Computed values

At the hybrid DFT (HSE06) level, Sc2InY2N5 [C2/m] shows a calculated smallest direct gap of 2.168 eV and a hole mass (harmonic mean over directions) of 0.574 m_e.
At the HSE06+D3 level, AuCOBr [Pmn21] (on the lattice of CuCOBr) shows a calculated smallest direct gap of 3.828 eV.
According to HSE06+D3(BJ), Sb4S4I3Cl [Cm] has a calculated smallest direct gap of 1.668 eV.
According to B1WC, RbKO2 [C2/c] (+2.25% uniaxial strain along [001]) has a calculated smallest direct gap of 3.663 eV.
According to DFT-PBEsol, Rb2CaMgF6 [Fm-3m] (under 3 GPa) has a calculated smallest direct gap of 7.178 eV.
At the hybrid DFT (HSE06) level, K4HClBr2 [P2/m] shows a calculated smallest direct gap of 5.033 eV.
At the hybrid DFT (HSE06) level, K4IClBr2 [I-4] (under biaxial strain of +0.75% in the (001) plane) shows a calculated smallest direct gap of 4.981 eV.
At the B3LYP level, SnZrPb2O7 [C2] shows a calculated smallest direct gap of 2.361 eV.
At the DFT (LDA) level, GaAl6Sb7 [R3m] shows a calculated smallest direct gap of 0.771 eV.
According to hybrid DFT (HSE06), BeMg3O4 [I-42m] has a calculated smallest direct gap of 5.634 eV.
At the DFT (r2SCAN) level, Cs3WO3F3 [R3] shows a calculated smallest direct gap of 5.069 eV.
At the DFT (LDA) level, Sr2ZrPbO6 [Pm] shows a calculated smallest direct gap of 1.880 eV.
At the BEEF-vdW level, SiC [P-6m2] (under 3 GPa) shows a calculated smallest direct gap of 1.931 eV. Experiment gives SiC (cubic, F-43m) at ambient pressure a smallest direct gap of 6.0 eV (300 K).
According to MS-PBEl, Ga3NP2 [Imm2] (+0.8% biaxial strain in the (001) plane) has a calculated smallest direct gap of 0.534 eV.
At the hybrid DFT (HSE06) level, Sc2GaN3 [P2/m] shows a calculated smallest direct gap of 1.709 eV.
According to hybrid DFT (HSE06), BeCdSe2 [Cm] (under 1 GPa) has a calculated smallest direct gap of 2.522 eV.
At the mBEEF level, NaAgF6 [R-3m] (under 1.5 GPa) shows a calculated smallest direct gap of 1.785 eV.
At the HSE06+D3(BJ) level, Bi2S2Se [R3m] shows a calculated smallest direct gap of 0.875 eV and a hole mass (harmonic mean over directions) of 0.259 m_e.
According to TPSSh, half-Heusler ZrRhBi has a calculated smallest direct gap of 1.670 eV.
At the mBJ+SOC level, Al2PSb [P3m1] (under biaxial strain of +3% in the (0001) plane) shows a calculated smallest direct gap of 0.549 eV.
According to hybrid DFT (HSE06), Ca3Sn2PbTe6 [C2/m] (under biaxial strain of +1% in the (001) plane) has a calculated smallest direct gap of 0.775 eV, an energy relative to the unstrained cell of 1.733 meV/atom and a mean in-plane stress, positive in tension of 0.833 GPa.
At the hybrid DFT (HSE06) level, Fr2Na6Te3Se [Fmm2] shows a calculated smallest direct gap of 2.282 eV.
At the DFT (r2SCAN) level, RbH2PO3S [Cm] (same cell size and shape as KH2PO3S) shows a calculated smallest direct gap of 5.585 eV.
At the LDA+SOC level, wurtzite CdSe [P63mc] (+1% biaxial strain in the (10-10) plane) shows a calculated smallest direct gap of 0.188 eV. As measured, unstrained CdSe (P63mc) has a band gap of 1.73 eV (bulk).